Task: estimate the PET-OMAD-S+D3(BJ) (machine-learned potential) result for In₃P₂As in P3m1, no. 156.
Answer: V/N 26 Å3/atom

Task: estimate the DFT (LDA) result for MgHg2ZnTe4 in I-4.
Answer: formation energy from the elements -0.4 eV per atom

Q: What does DFT (PBE) give for the (11-20) surface of CdHgSTe in R3m (8.7 Å film)?
A: The ionization energy is 5.3 eV.

Q: What does PET-OMAD-S (machine-learned potential) give for rock salt zinc monoxide (001) (14.9 Å film)?
A: The E_surf is 0.7 J/m2.

Task: estimate the DFT (PBEsol) result for the (010) surface of PdAuSn8 in C222 (5.8 Å film) (remark: doubtful).
Answer: D(E) averaged from about 0.2 eV below to about 0.2 eV above E_F 0.206 states/eV per atom

Q: What does rigid-ion Morse (force field) give for Mg5Zn3O8 in I4/mmm?
A: The V/N is 9 Å3/atom.

Task: estimate the PET-OMat-S (machine-learned potential) result for the (100) surface of TiWNi4 in C2/m (15.4 Å film).
Answer: E_surf 2.4 J/m2

Q: What does HSE06@PBE give for alpha-gallia (0001) (9.1 Å film)?
A: The computed minimum direct energy gap is 4.326 eV.
Experimentally, bulk Ga2O3 (α (corundum), R-3c) has a smallest direct gap of 5.3 eV.

Q: What does DFT (LDA) give for ordered Sn₀.₅Si₀.₅O₂ (110) in C222₁, no. 20 (15.3 Å film)?
A: The computed VBM–CBM gap is 2.5 eV.

Task: estimate the DFT (LDA) result for a (100)-oriented slab of Ag₃Sn (about 7 Å thick, with Pd for the outermost Ag).
Answer: computed VBM–CBM gap 0.0 eV

Q: What does PBE+D3(BJ) give for In3PAsSb in Imm2 (remark: doubtful: it includes the strain energy of another functional's geometry)?
A: The formation energy from the elements is -0.1 eV per atom.

Q: What does revPBE give for Se-site Br in ordered SnS₁.₅Se₀.₅ in Imm2, no. 44 (1 in 4) (remark: doubtful: it includes the strain energy of another functional's geometry)?
A: The ΔE_sub is -0.2 eV.

Q: What does DFT (PBE) give for NiAs-type PtSb (112̄0) (10.6 Å film)?
A: The E_surf is 0.6 J/m2.

Task: estimate the PET-OMAD-S+D3(BJ) (machine-learned potential) result for ordered BiSb₃Se₀.₅S₀.₅Te₅ in Pm, no. 6.
Answer: shear modulus (VRH average) 20.50 GPa, isotropic Young's modulus in the Voigt–Reuss–Hill (VRH) scheme 53.77 GPa, largest normal-mode wavenumber at the simulation cell's Brillouin-zone center 205.3 cm-1 and mixing energy relative to BiSb₃SeTe₅ and BiSb₃STe₅ in the Cm structure 1.257 meV/atom

Q: What does PET-OMat-S (machine-learned potential) give for Ga3PSb2 in Imm2?
A: The V/N is 27 Å3/atom.

Task: estimate the vdW-DF result for a neutral Se vacancy in ordered MoSe₀.₅Te₁.₅ in P3m1, no. 156 (24-atom cell, from the pure elements) (remark: doubtful: it includes the strain energy of another functional's geometry).
Answer: defect formation enthalpy ΔH_f 2.9 eV

Q: What does DFT (LDA) give for ZrPI in P3m1, no. 156?
A: The K_0 is 34 GPa.

Task: estimate the DFT (PBEsol) result for YSc in P6̄m2, no. 187.
Answer: cell parameter a 3.445 Å, lattice parameter c 5.327 Å, volumetric mass density 4.059 g/cm^3, avg. NN distance r_NN 3.324 Å and min. internuclear distance 3.324 Å

Q: What does optB88-vdW give for a neutral Mg vacancy in wurtzite magnesium monoxide in P6₃mc, no. 186 (48-atom cell)?
A: The cell spin magnetic moment is 2 μB and the largest atomic spin magnetic moment is 0.431 μB.

Q: What does MS2 give for K₄ZnPAs (112̄0) in R3m, no. 160 (11.3 Å film)?
A: The ionization energy is 2.8 eV.

Task: estimate the DFT (r2SCAN) result for a neutral Ru vacancy in FeSi-type ruthenium monosilicide (32-atom cell).
Answer: computed occupied-unoccupied gap 0.000 eV

Task: estimate the DFT (r2SCAN) result for NaAgSc₂TeSe₃ in Pmmm, no. 47 (remark: doubtful: the cell and its end members may not have kept one structure).
Answer: mixing energy relative to NaAgSc₂Te₄ and NaAgSc₂Se₄ in the P4/mmm structure 28.75 meV/atom

Task: estimate the GFN1-xTB (tight binding) result for zinc-blende SiGe in F-43m.
Answer: V/N 23 Å3/atom

Q: What does DFT (PBEsol) give for the (11-20) surface of MgHgZnTe3 in P3m1 (6.7 Å film)?
A: The electron affinity (EA) is 3.7 eV.